hydroxylated wurtzite ZnO(0001) (5.6 bridging OH/nm²), reaction MoO2Cl2 → MoO2Cl* + Cl* at a full inhibitor layer of (dimethylamino)trimethylsilane (bound by SiMe3(NMe2) + H* → SiC3H9* + C2H7N; 2.8 per nm²), 1.44 nm² slab cell, gas phase at 10 Pa; transition-state theory on rev-vdW-DF2//r2SCAN+rVV10 (remark: not checked against measurements; a product has no bond to the surface, and might desorb; a surface atom is drawn up, over an unknown barrier; from a constrained structure, not a true saddle; the polar slab has an unscreened field; the top may be a constrained point on the way into the layer; with estimated vibrations); log10 of the reverse rate constant in s⁻¹ (400 °C): 4.2
bare TiN(100), reaction [C6H6N]* + TiI4 → I* + [C6H6N]TiI3* at a full inhibitor layer of aniline (bound by aniline → C6H6N* + ½ H2; 4.5 per nm²), 1.78 nm² cell; rev-vdW-DF2//r2SCAN+rVV10 (remark: not checked against measurements; a higher saddle may lie on the way; from a constrained structure, not a true saddle); transition-state energy (relative to the separated reactants): 1.95 eV; activation barrier (from the adsorbed state): 2.40 eV
amorphous Al2O3 surface with 7.2 F atoms per nm², tricarbonyl(2,3-dimethylbutadiene)ruthenium adsorbed, supercell area of 1.11 nm²; transition-state theory on optB88-vdW//r2SCAN+rVV10 (remark: not checked against measurements; one patch of a glass that a learned potential made; the slab has a lower form); Arrhenius activation energy of molecular desorption (250 °C): 1.23 eV; log10 of the rate constant of molecular desorption in s⁻¹ (150 °C): 3.9; log10 of the rate constant of molecular desorption in s⁻¹ (250 °C): 6.7; log10 of the rate constant of molecular desorption in s⁻¹ (350 °C): 8.6; log10 of the rate constant of molecular desorption in s⁻¹ (450 °C): 9.9
clean W(110) surface, reaction CoCp2 → C10H9Co* + H* (by C-H scission; CoCp2 = bis(cyclopentadienyl)cobalt), supercell area of 1.13 nm²; r2SCAN+rVV10 (remark: not checked against measurements); reaction energy (from the separated reactants to the adsorbed products): -4.76 eV
CoSi2(111) (bare, Si-Co-Si termination), reaction [C6H5N]H* + MoO2Cl2 → [C6H5N]MoOCl2(OH)* at a full inhibitor layer of aniline (bound by aniline → C6H6N* + H*; 3.6 per nm²), supercell area of 1.10 nm²; optB88-vdW//r2SCAN+rVV10 (remark: not checked against measurements; an unconfirmed saddle); transition-state energy (relative to the separated reactants): 0.91 eV; activation barrier (from the adsorbed state): 1.65 eV
clean Pt(111) surface, (2,4-dimethylpentadienyl)(ethylcyclopentadienyl)ruthenium adsorbed, supercell area of 1.07 nm²; r2SCAN+rVV10 (remark: its electronic state is in doubt; the adsorbed molecule has a nearly broken bond); change in the cell's dipole moment on adsorption (positive if its positive end points outward): 1.20 e Å; change in work function on adsorption: -2.05 eV; zero-point correction to the adsorption energy: -0.08 eV; harmonic entropy of adsorption (250 °C, 1 bar): -236 J/(mol K)
bare NiAl(110), reaction Ru(EtCp)2 → C14H17Ru* + H* (by C-H scission; Ru(EtCp)2 = bis(ethylcyclopentadienyl)ruthenium) at a full inhibitor layer of aniline (bound by aniline → C6H6N* + ½ H2; 4.3 per nm²), less one molecule per cell,, 0.92 nm² cell; r2SCAN+rVV10 (remark: not checked against measurements; crowded by its periodic images); activation barrier (from the adsorbed state): 2.01 eV
(0001) surface of wurtzite CoO bearing 5.7 bridging OH groups per square nanometre, representing cobalt native oxide, reaction MoO2Cl2 → MoO2Cl* + Cl* at a full inhibitor layer of 3-hexyne (bound by hexyne + H* → C6H11*; 2.8 per nm²), supercell area of 1.40 nm²; rev-vdW-DF2//r2SCAN+rVV10 (remark: not checked against measurements; other bonds change too; this method nearly closes the oxide's gap); reaction energy (from the separated reactants to the adsorbed products): -0.95 eV
amorphous SiO2 surface bearing 4.1 OH groups per nm², MoCl5 adsorbed on a full inhibitor layer of benzoic acid (bound by PhCOOH + OH* → C7H5O2* + H2O; 3.4 per nm²), supercell area of 1.45 nm²; HSE06-D3(BJ)//r2SCAN+rVV10 (remark: not checked against measurements; one patch of a glass that a learned potential made; the slab has a lower form); molecular adsorption energy (negative if bound): -0.84 eV
amorphous TiO2 surface bearing 4.1 OH groups per nm², reaction Ru(acac)2(CO)2 → Ru(acac)(CO)2* + acac* (Ru(acac)2(CO)2 = bis(acetylacetonato)dicarbonylruthenium), supercell area of 1.46 nm²; HSE06-D3(BJ)//r2SCAN+rVV10 (remark: not checked against measurements; one patch of a glass that a learned potential made); reaction energy (from the separated reactants to the adsorbed products, with the surface annealed): -1.15 eV
hydroxylated rutile SnO2(110) carrying 4.7 terminal OH per nm² and 4.7 bridging OH per nm², HfCl4 adsorbed on a full inhibitor layer of (dimethylamino)trimethylsilane (bound by SiMe3(NMe2) + H* → SiC3H9* + C2H7N; 2.3 per nm²), supercell area of 1.29 nm²; rev-vdW-DF2//r2SCAN+rVV10 (remark: not checked against measurements; sensitive to the slab's thickness); molecular adsorption energy (negative if bound): -0.25 eV
clean Ru(0001) surface, reaction Ru(tmm)(CO)3 → C7H5O3Ru* + H* (by C-H scission; Ru(tmm)(CO)3 = tricarbonyl(trimethylenemethane)ruthenium) at a full inhibitor layer of acetone (bound by acetone → C3H5O* + ½ H2; 4.4 per nm²), 1.57 nm² slab cell, gas phase at 10 Pa; transition-state theory on r2SCAN+rVV10 (remark: not checked against measurements; an unconfirmed saddle; the inhibitors move aside, over an unknown barrier; with estimated vibrations); log10 of the prefactor of the reaction from the adsorbed state in s⁻¹ (250 °C): 12.5; log10 of the rate constant of the reaction from the adsorbed state in s⁻¹ (250 °C): 0.0
beta-Si3N4 (0001) with 6.0 OH and 6.0 NH groups per nm², reaction N-H* + Mo(PhEt)2 → N-Mo(PhEt)(PhEt·H)* (Mo(PhEt)2 = bis(ethylbenzene)molybdenum), supercell area of 1.50 nm²; r2SCAN+rVV10 (remark: a structure isn't fully relaxed; the path runs on past a lower product; the slab has a lower form); length of the new H-C bond in the product: 1.17 Å; length of the new Mo-N bond in the product: 2.37 Å
amorphous HfO2 with 6.7 OH per nm², reaction O-H* + ZrCp(NMe2)3 → O-Zr(C5H5)(NMe2)2* + HNMe2 (ZrCp(NMe2)3 = (cyclopentadienyl)tris(dimethylamido)zirconium) at a full inhibitor layer of (dimethylamino)trimethylsilane (bound by SiMe3(NMe2) + H* → SiC3H9* + C2H7N; 2.5 per nm²), 1.19 nm² cell; optB88-vdW//r2SCAN+rVV10 (remark: not checked against measurements; a surface atom is drawn up, over an unknown barrier; an unconfirmed saddle; one patch of a glass that a learned potential made); transition-state energy (relative to the separated reactants): 0.85 eV; activation barrier (from the adsorbed state): 1.93 eV
bare Ru(0001) versus α-cristobalite SiO2(101) with 4.9 single silanols per nm², initial uptake of (1-ethyl-1,4-cyclohexadiene)(ethylbenzene)ruthenium with no inhibitor, precursor partial pressure 10 Pa; transition-state theory on rev-vdW-DF2//r2SCAN+rVV10 (no better than guessing on published processes) (remark: this method missed its lab check on sticking probabilities; first steps on ideal surfaces, not a film's selectivity; the limits are for a further step that takes 1 s or no time; this approach missed its lab check on selectivity; uptake on Ru(0001) may be too high; uptake on hydroxylated cristobalite is rough); lower limit of log10 of the uptake rate on Ru(0001) over that on hydroxylated cristobalite (150 °C): 9.3; lower limit of log10 of the uptake rate on Ru(0001) over that on hydroxylated cristobalite (250 °C): 8.7; lower limit of log10 of the uptake rate on Ru(0001) over that on hydroxylated cristobalite (350 °C): 8.3; upper limit of log10 of the uptake rate on Ru(0001) over that on hydroxylated cristobalite (150 °C): 16.8; upper limit of log10 of the uptake rate on Ru(0001) over that on hydroxylated cristobalite (250 °C): 16.5; upper limit of log10 of the uptake rate on Ru(0001) over that on hydroxylated cristobalite (350 °C): 14.8
bare TiSi2 (C54) (001), reaction Ru(PhEt)(Et-chd) → C16H21Ru* + H* (by C-H scission, with further changes of bonds; Ru(PhEt)(Et-chd) = (1-ethyl-1,4-cyclohexadiene)(ethylbenzene)ruthenium), 1.57 nm² slab cell, gas phase at 10 Pa; transition-state theory on optB88-vdW//r2SCAN+rVV10 (remark: r2SCAN+rVV10 missed its lab check on sticking probabilities; a lower path may exist; assumes that the H is carried off; crowded by its periodic images; other bonds change too; the adsorbed molecule has a nearly broken bond; the slab has a lower form); log10 of the net rate per site in s⁻¹, ignoring competing reactions (150 °C): 3.9; log10 of the net rate per site in s⁻¹, ignoring competing reactions (250 °C): 4.1; log10 of the net rate per site in s⁻¹, ignoring competing reactions (350 °C): 4.1; log10 of the net rate per site in s⁻¹, ignoring competing reactions (450 °C): 4.0
amorphous Si2N2O (1.7 NH2/nm², 3.4 OH/nm², 3.4 NH/nm²), reaction N-H* + RuCp2 → N-Ru(C5H5)* + CpH (RuCp2 = bis(cyclopentadienyl)ruthenium), supercell area of 1.18 nm²; optB88-vdW//r2SCAN+rVV10 (remark: r2SCAN+rVV10 missed its lab check on barriers; its edge-sharing tetrahedra may be unusually reactive; one patch of a glass that a learned potential made; the slab has a lower form); activation barrier (from the adsorbed state): 2.25 eV; transition-state energy (relative to the separated reactants): 1.36 eV
4H-SiC(0001) surface with one OH group bonded to each topmost Si, reaction Ru(PhEt)(Et-chd) → Ru(PhEt)* + Et-chd (with further changes of bonds; Ru(PhEt)(Et-chd) = (1-ethyl-1,4-cyclohexadiene)(ethylbenzene)ruthenium), 0.98 nm² slab cell, gas phase at 10 Pa; transition-state theory on optB88-vdW//r2SCAN+rVV10 (remark: r2SCAN+rVV10 missed its lab check on sticking probabilities; a lower path may exist; from a constrained structure, not a true saddle; on the hexagonally stacked one of this polytype's two terraces; with estimated vibrations); log10 of the reaction probability per collision (250 °C): -19.9
bare Ru(0001) versus amorphous Si3N4 with 4.3 F and 4.3 NH per nm², initial uptake of tricarbonyl(2,3-dimethylbutadiene)ruthenium with no inhibitor, precursor at 10 Pa; transition-state theory on rev-vdW-DF2//r2SCAN+rVV10 (no better than guessing on published processes) (remark: this method missed its lab check on sticking probabilities; first steps on ideal surfaces, not a film's selectivity; one patch of a glass that a learned potential made; the slab has a lower form; this approach missed its lab check on selectivity; uptake on Ru(0001) may be too high; uptake on fluorinated Si3N4 may be too high); log10 of the uptake rate on Ru(0001) over that on fluorinated Si3N4 (150 °C): 18.6; log10 of the uptake rate on Ru(0001) over that on fluorinated Si3N4 (250 °C): 15.9; log10 of the uptake rate on Ru(0001) over that on fluorinated Si3N4 (350 °C): 14.1
NiSi(010) (bare, space group Pnma, shortest axis b), reaction Ru(EtCp)2 → C14H17Ru* + H* (by C-H scission; Ru(EtCp)2 = bis(ethylcyclopentadienyl)ruthenium) at a full inhibitor layer of aniline (bound by aniline → C6H6N* + H*; 2.7 per nm²), supercell area of 1.13 nm²; rev-vdW-DF2//r2SCAN+rVV10 (remark: not checked against measurements; from a constrained structure, not a true saddle; the slab has a lower form; the top may be a constrained point on the way into the layer); transition-state energy (relative to the separated reactants): 0.93 eV; shift of the transition-state energy by the inhibitor (inhibited less uninhibited surface, each at its best site): 1.97 eV
bare Mo(110), reaction [C4H9S]* + Si(NCO)4 → NCO* + [C4H9S]Si(NCO)3 at a full inhibitor layer of butanethiol (bound by BuSH → C4H9S* + ½ H2; 5.9 per nm²), 1.54 nm² cell; rev-vdW-DF2//r2SCAN+rVV10 (remark: not checked against measurements); reaction energy (from the separated reactants to the adsorbed products): 1.21 eV; reaction energy (from the separated reactants to the separated products): 2.00 eV
hydroxylated monoclinic ZrO2(-111), with 4.5 bridging OH per nm², carrying the product of O-H* + MoCp2H2 → O-MoH2(C5H5)* + CpH, reaction MoH2(C5H5)* + H2 → MoH3* + CpH, 1.33 nm² slab cell, gas phase at 10 Pa; transition-state theory on HSE06-D3(BJ)//r2SCAN+rVV10 (remark: not checked against measurements; its electronic state is in doubt); Arrhenius activation energy of desorption of the gaseous product (250 °C): 1.45 eV; log10 of the rate constant of desorption of the gaseous product in s⁻¹ (250 °C): 4.1
amorphous WO3 surface bearing 4.1 OH groups per square nanometer, a model of the native oxide on W metal, MoCl5 adsorbed on a full inhibitor layer of acetic acid (bound by AcOH + OH* → C2H3O2* + H2O; 3.4 per nm²), 1.46 nm² slab cell, gas phase at 10 Pa; transition-state theory on r2SCAN+rVV10 (remark: not checked against measurements; one patch of a glass that a learned potential made; with estimated vibrations); log10 of the equilibrium fractional coverage by the intact molecule, ignoring reactions (400 °C): -6.6
Si0.5Ge0.5(100) whose mixed Si-Ge dimers bear OH on Si and H on Ge, on alternating sides of the row, HfCl4 adsorbed on a full inhibitor layer of (dimethylamino)trimethylsilane (bound by SiMe3(NMe2) + H* → SiC3H9* + C2H7N; 3.3 per nm²), less one molecule per cell,, supercell area of 1.22 nm²; r2SCAN+rVV10 (remark: not checked against measurements; one random arrangement of the alloy); molecular adsorption energy (negative if bound): -1.10 eV
Si(100)-(2×1), with one OH and one H on each dimer, and every OH on the same side of the row, reaction O-H* + Hf(MeCp)2Me(OMe) → O-Hf(MeCp)2Me* + MeOH (Hf(MeCp)2Me(OMe) = methoxo(methyl)bis(methylcyclopentadienyl)hafnium), 1.18 nm² cell, gas at 10 Pa; transition-state theory on HSE06-D3(BJ)//r2SCAN+rVV10 (remark: r2SCAN+rVV10 missed its lab check on sticking probabilities); log10 of the net rate per site in s⁻¹, ignoring competing reactions (150 °C): 2.9; log10 of the net rate per site in s⁻¹, ignoring competing reactions (250 °C): 1.5; log10 of the net rate per site in s⁻¹, ignoring competing reactions (350 °C): 0.5; log10 of the net rate per site in s⁻¹, ignoring competing reactions (450 °C): -0.2
bare Co(0001), reaction Hf(NMe2)4 → Hf(NMe2)3* + NMe2* (Hf(NMe2)4 = tetrakis(dimethylamido)hafnium) at a full inhibitor layer of butanal (bound by butanal → C4H7O* + ½ H2; 6.1 per nm²), 1.47 nm² cell, gas at 10 Pa; transition-state theory on optB88-vdW//r2SCAN+rVV10 (remark: not checked against measurements; a structure isn't fully relaxed; from a constrained structure, not a true saddle; the final products' energy is unknown; with estimated vibrations); log10 of the net rate per site in s⁻¹, ignoring competing reactions (150 °C): -69.0; log10 of the net rate per site in s⁻¹, ignoring competing reactions (250 °C): -56.9; log10 of the net rate per site in s⁻¹, ignoring competing reactions (350 °C): -48.6
amorphous MoO3 with 4.1 OH per nm² (a model of molybdenum's native oxide), reaction Ru(EtCp)2 → C14H17Ru* + H* (by C-H scission, and then H2O leaves to the gas; Ru(EtCp)2 = bis(ethylcyclopentadienyl)ruthenium) at a full inhibitor layer of (dimethylamino)trimethylsilane (bound by SiMe3(NMe2) + H* → SiC3H9* + C2H7N; 2.7 per nm²), 1.46 nm² cell, gas at 10 Pa; transition-state theory on HSE06-D3(BJ)//r2SCAN+rVV10 (remark: not checked against measurements; one patch of a glass that a learned potential made; with estimated vibrations); Arrhenius activation energy of desorption of the gaseous product (250 °C): 0.75 eV; log10 of the rate constant of desorption of the gaseous product in s⁻¹ (250 °C): 5.4
disordered RuO2 on Ru(0001) with an OH density of 3.8 nm⁻² (ruthenium native-oxide model), H2O adsorbed on a full inhibitor layer of (dimethylamino)trimethylsilane (bound by SiMe3(NMe2) + H* → SiC3H9* + C2H7N; 2.5 per nm²), supercell area of 1.57 nm²; optB88-vdW//r2SCAN+rVV10 (remark: r2SCAN+rVV10 missed its lab check on layers' densities and losses; its electronic state is in doubt; one patch of a glass that a learned potential made); molecular adsorption energy (negative if bound): -0.78 eV
pristine cubic TaN(100), distorted, inhibitor layer of ethanol (bound by EtOH → C2H5O* + ½ H2), supercell area of 1.54 nm²; r2SCAN+rVV10 (remark: this method missed its lab check on layers' densities and losses; its electronic state is in doubt); saturation coverage (until sites run out or further molecules gain over 0.9 eV less than the first): 7.8 molecules per nm²
clean Ir(111) surface, reaction MoCl5 → MoCl4* + Cl* at a full inhibitor layer of aniline (bound by aniline → aniline*; 1.3 per nm²), 1.59 nm² slab cell, gas phase at 10 Pa; transition-state theory on optB88-vdW//r2SCAN+rVV10 (remark: not checked against measurements; with estimated vibrations); log10 of the net rate per site in s⁻¹, ignoring competing reactions (250 °C): 4.1; log10 of the net rate per site in s⁻¹, ignoring competing reactions (400 °C): 4.1; log10 of the net rate per site in s⁻¹, ignoring competing reactions (550 °C): 4.0
a-Ta2O5 (4.7 OH/nm²) bearing O-Ru(EtCp)* formed by O-H* + Ru(EtCp)(dmpd) → O-Ru(EtCp)* + Hdmpd, reaction Ru(EtCp)* + H2 → RuH* + EtCpH, 1.27 nm² slab cell, gas phase at 10 Pa; transition-state theory on r2SCAN+rVV10 (remark: not checked against measurements; a bond of the adsorbed molecule is much longer than in the gas; a structure isn't fully relaxed; from a constrained structure, not a true saddle; one patch of a glass that a learned potential made; the precursor's own reaction is doubtful; the slab has a lower form; with estimated vibrations); log10 of the net rate per site in s⁻¹, ignoring competing reactions (150 °C): -40.5; log10 of the net rate per site in s⁻¹, ignoring competing reactions (250 °C): -31.3; log10 of the net rate per site in s⁻¹, ignoring competing reactions (350 °C): -25.1; log10 of the net rate per site in s⁻¹, ignoring competing reactions (450 °C): -20.6